{"compound": "monoclinic zirconia", "space_group": "P21/c", "system": "point defect Mo_Zr, charge +1, spin 1/2, about C1 symmetry, nucleus: Zr with 7 O at 2.03 to 2.28 Å, 3.32 Å from the atom with the most spin", "method": "PBEsol on HSE06 geometries", "net spin on the atom (in its Voronoi cell) [electrons]": 0.002}
{"compound": "3-atom ruthenium cluster on the α-cristobalite SiO2(101) surface functionalized with 4.9 NH2 groups per nm²", "system": "lowest flat-lying form", "method": "r2SCAN+rVV10", "remark": "the surface is metastable, as it has a lower form", "shortest distance to a surface N atom [Å]": 2.08, "net Bader charge on the cluster [e]": 0.23, "net Hirshfeld spin moment on the cluster [μB]": 0.0, "adhesion energy against the free cluster frozen in this shape (positive if bound) [eV]": 3.30}
{"compound": "nickel monoaluminide", "space_group": "Pm-3m", "system": "random distribution of Hf on the Al sublattice, 2.8 per 100 lattice sites, or 6% of the Al sites", "method": "r2SCAN on PBEsol geometries", "density of states at the Fermi level [states/(eV atom)]": 0.37}
{"compound": "α-germanium", "system": "V_Ge–O_i complex, net spin 0 μB at charge 0 and 1 μB at charge -1", "method": "hybrid DFT (HSE06)", "remark": "from an extrapolated curve; such barriers missed their lab check, and real ones can be far lower", "classical capture barrier from the configuration-coordinate curves (electron capture at charge 0) [eV]": 0.31, "classical capture barrier from the configuration-coordinate curves (hole capture at charge -1) [eV]": 0.12}
{"compound": "La2Si2O7 in non-crystalline form", "system": "one He atom, at one cell's bottleneck, in a ring of 3 La, 1 Si and 4 O atoms, centred 1.54 Å from the nearest atom of the undisturbed glass, closest contact He to O 2.30 Å, at the transition state", "method": "r2SCAN+rVV10", "remark": "a learned potential made the glass; bonds of the glass change", "Bader charge of He [e]": -0.03, "largest displacement of an atom of the glass [Å]": 0.84, "strain energy of the glass [eV]": 0.33}
{"compound": "monoclinic hafnium oxide", "system": "Si_Hf–H_i complex, net spin 1 μB at charge 0 and 0 μB at charge -1", "method": "DD-r2SCAN + one-dimensional multiphonon theory with HSE06 coupling", "remark": "one charge is never the lowest (negative U); one vibration describes it poorly; such values missed their lab check badly, and real capture can be far faster", "direct multiphonon capture cross-section at 300 K (electron capture at charge 0) [cm²]": 5.8e-17}
{"compound": "perovskite SrZrO3 with 1 Bi for Sr and 1 K for Sr in 8 formula units", "system": "lowest arrangement found, stress-free, space group P1, pseudocubic axes a ≤ b ≤ c", "method": "r2SCAN+rVV10", "remark": "not checked against measurements; functionals give different space groups", "lattice constant a [Å]": 4.095, "lattice constant b [Å]": 4.106, "lattice constant c [Å]": 4.109, "volume per formula unit [Å³]": 69.08, "mean bond angle at the anions that join octahedra [degrees]": 155.8, "largest deviation of a cell angle from 90° [degrees]": 0.6}
{"compound": "RuSi", "space_group": "Pm-3m", "system": "Sc migration by the vacancy mechanism, on Si's site, paired with a vacancy of Si", "method": "PBEsol on r2SCAN geometries", "remark": "not checked against measurements", "solute-vacancy binding energy (positive if they attract) [eV]": -0.05}